formula; symmetry; system; functional; remark; result
PuO; R-3m, #166; +2.4% uniaxial strain along [1-100]; r2SCAN; -; maximum atom-resolved spin moment 4.993 μ_B
A15 vanadium-gallium; -; -; PBEsol; doubtful; maximum atom-resolved spin moment 0.053 μ_B
scheelite gadolinium niobate; -; +2.4% biaxial strain in the (001) plane, other dimensions held; HSE06; -; maximum atom-resolved spin moment 6.847 μ_B
Mo2MnMgO8; P2, #3; -; mBJ; -; maximum atom-resolved spin moment 4.443 μ_B
FeNaCs2Br6; Fm-3m, #225; -; HSE06; not the ground state; maximum atom-resolved spin moment 4.036 μ_B
Sr2CoO3H; Immm; -; HSE06; -; maximum atom-resolved spin moment 0.473 μ_B
VPt2S6; R-3; spins alternating (10-11) planes; r2SCAN+rVV10; -; maximum atom-resolved spin moment 1.179 μ_B
CrKCs2F6; Fm-3m, #225; -; PBEsol; doubtful: two programs disagree under PBEsol; maximum atom-resolved spin moment 2.791 μ_B
Ru3Cr5; Cmmm, #65; -; PBEsol; doubtful; maximum atom-resolved spin moment 0.407 μ_B
VMo2Se2Te4; P3m1, #156; +2% biaxial strain in the (0001) plane, other dimensions held; rev-vdW-DF2; -; "maximum atom-resolved spin moment 1.056 μ_B; energy relative to the unstrained structure 8.632 meV per atom; average in-plane stress (tensile positive) 2.725 GPa"
CuMg7O8; P4/mmm, #123; -; HISS; -; maximum atom-resolved spin moment 0.812 μ_B
AlGdH6; R-3m, #166; on the lattice of PrAlH6; HSE06; -; maximum atom-resolved spin moment 6.859 μ_B
cesium tetrafluoromanganate(II); I4/mmm, #139; -; HSE06; -; maximum atom-resolved spin moment 4.647 μ_B
SnVZrS6; P3m1, #156; -; LDA; -; maximum atom-resolved spin moment 1.200 μ_B
MoSbF6; R-3, #148; on the lattice of MoBiF6; MGGAC; -; maximum atom-resolved spin moment 2.618 μ_B
Mn2Fe3GaS8; R-3m; -; r2SCAN; doubtful: the cell isn't fully relaxed; maximum atom-resolved spin moment 4.153 μ_B